Simulation summary

HfAlGe (Cmcm), +1.5% biaxial strain in the (001) plane, other dimensions held by DFT-r2SCAN -> average nearest-neighbor distance 2.742 angstrom, shortest Hf nearest-neighbour distance 2.748 angstrom, maximum first-shell bond length around hafnium 3.345 angstrom